{"compound": "Nb3B2", "space_group": "P4/mbm", "system": "Cu atom occupying a Nb lattice site (12-fold site), substituted fraction x = 1/18", "method": "HSE03", "density of states within about 0.4 eV of the Fermi level [states/eV per atom]": 0.277}
{"compound": "ZnCu3", "space_group": "I4/mmm", "system": "Ni atom occupying a Cu lattice site (site 2 of 2), substituted fraction x = 1/24", "method": "DFT-r2SCAN", "density of states within about 0.4 eV of the Fermi level [states/eV per atom]": 0.285}
{"compound": "In8Ag4La", "space_group": "C2/m", "system": "Pt atom occupying an Ag lattice site (site 2 of 2), doped with 25% platinum", "method": "DFT-HSE06", "density of states within about 0.4 eV of the Fermi level [states/eV per atom]": 0.288}
{"compound": "ScTiIr", "space_group": "P31m", "method": "DFT (LDA)", "density of states within about 0.4 eV of the Fermi level [states/eV per atom]": 1.051}
{"compound": "Sr2Pt3AuSi4", "space_group": "P-4m2", "system": "Ga substituting for Au, 1 in 4", "method": "N12", "density of states within about 0.4 eV of the Fermi level [states/eV per atom]": 0.398}
{"compound": "TaGe2", "space_group": "P3212", "system": "In substituting for Ge, 1 in 18", "method": "DFT-PBEsol", "density of states within about 0.4 eV of the Fermi level [states/eV per atom]": 0.321}
{"compound": "Ni3Co3ZrGe6", "space_group": "P31m", "system": "neutral Ni monovacancy, 39 atoms/cell", "method": "DFT (LDA)", "density of states within about 0.4 eV of the Fermi level [states/eV per atom]": 0.676}
{"compound": "ZrMoCr2C2", "space_group": "P4mm", "method": "r2SCAN+rVV10", "density of states within about 0.4 eV of the Fermi level [states/eV per atom]": 0.579}
{"compound": "PtVNb14", "space_group": "P4/mmm", "system": "Ti atom occupying a Nb lattice site (site 1 of 5), substituted fraction x = 1/28", "method": "r2SCAN+SOC", "density of states within about 0.4 eV of the Fermi level [states/eV per atom]": 1.073}
{"compound": "Cu2RhSc", "space_group": "P4/mmm", "system": "neutral Rh monovacancy, 32 atoms/cell", "method": "DFT-r2SCAN", "density of states within about 0.4 eV of the Fermi level [states/eV per atom]": 0.337}
{"compound": "Y8C4Bi", "space_group": "C2/m", "method": "DFT-HSE06", "density of states within about 0.4 eV of the Fermi level [states/eV per atom]": 0.562}
{"compound": "ordered Ta0.25Nb0.75W0.75Mo0.25", "space_group": "R3m", "system": "neutral Mo-on-Nb antisite (next to 6 Nb and 2 W), 32 atoms/cell", "method": "DFT-r2SCAN", "density of states within about 0.4 eV of the Fermi level [states/eV per atom]": 0.667}
{"compound": "Ga2V3HfN2", "space_group": "P3m1", "system": "neutral vanadium-on-Hf antisite, 32 atoms/cell", "method": "DFT-HSE06", "density of states within about 0.4 eV of the Fermi level [states/eV per atom]": 0.472}
{"compound": "Heusler MnCo2Si", "space_group": "Fm-3m", "system": "As substituting for Mn, 1 in 8", "method": "HSE12s", "density of states within about 0.4 eV of the Fermi level [states/eV per atom]": 0.466, "spin polarisation near the Fermi level [%]": -46.96, "net spin moment of the cell [μB]": 45.8, "largest spin moment on one atom [μB]": 3.802}
{"compound": "Ru2MoZr3Si3", "space_group": "Cm", "method": "DFT-HSE06", "density of states within about 0.4 eV of the Fermi level [states/eV per atom]": 0.226}
{"compound": "AgPt6Zr", "space_group": "P4/mmm", "system": "Zn atom occupying a Pt lattice site (next to 4 Ag and 8 Pt), doped with 4.17% zinc", "method": "BEEF-vdW", "density of states within about 0.4 eV of the Fermi level [states/eV per atom]": 0.745}